Calculated properties

Crystal  Symmetry  System  Theory  Density of states within about 0.2 eV of the Fermi level [states/eV per atom]  Spin polarisation near the Fermi level [%]  Largest spin moment on one atom [μB]
CoAg2Cu5  P3m1  -2.25% uniaxial strain along [1-100]  LDA  0.542  -41.57  1.752